Calculated properties

ωB97M-V//ωB97X-D3(BJ) run on gaseous As(O)H2, name: dihydridooxoarsenic (remark: spin-contaminated) finished: As 4p character of the orbital vacated on vertical ionization = 55 %, O 2p character of the orbital vacated on vertical ionization = 17 %, As 4s character of the orbital vacated on vertical ionization = 13 %, H 1s character of the orbital vacated on vertical ionization = 12 %